First-principles data

adsorbate-free Cu (111) facet, Sn atom (bonded to 4 N, and to 2 Cu of the surface) of intact adsorbed Sn(NMe2)4, areal coverage of 0.67 per square nanometer / PBEsol ΔSCF on r2SCAN+rVV10 geometries (remark: not checked against measurements; partly dissociated, with a bond stretched by over 18%; at best metastable, as a reacted form is lower) / core-level Sn 3d5/2 binding-energy shift (relative to Sn bonded to 4 N in gaseous Sn(NMe2)4, after adding the adsorbate-free surface's work function): -1.41 eV